compound	symmetry	case	method	result
HfTa2C3	I4/mmm	-	PBEsol	ab-plane ρ × λ 9.373 10⁻¹⁶ Ω m²; ρ<sub>0</sub> × λ (∥ c) 8.697 10⁻¹⁶ Ω m²; Hill-averaged Poisson ratio 0.211; polycrystalline P-wave velocity 6.579 km s⁻¹; shear sound speed (polycrystalline) 3.982 km s⁻¹; elastic-constant Debye temperature T<sub>D</sub> 583.8 K
rocksalt magnesium sulfide	No. 225	at 10 GPa	PET-OMAD-S (machine-learned potential)	polycrystalline P-wave velocity 8.121 km s⁻¹; shear sound speed (polycrystalline) 4.929 km s⁻¹; elastic-constant Debye temperature T<sub>D</sub> 649.1 K